Calculated properties

Y2PF3 (Cmmm, No. 65), Si-for-P substitution, 1-in-4 replacement | GGA-PBEsol | substitution energy 2.52 eV
Zr3GeO8 (I-42m, No. 121) | PBE0@PBE | calculated widest gap near the Fermi level 6.764 eV | calculated gap between filled and empty levels 6.764 eV